Computed values

Q: What does GGA-PBE give for LaCuOSe (P4/nmm, no. 129) (+2% biaxial strain in the (110) plane) (remark: doubtful)?
A: The direction-averaged in-plane stress σip (positive for tension) is 2.263 GPa.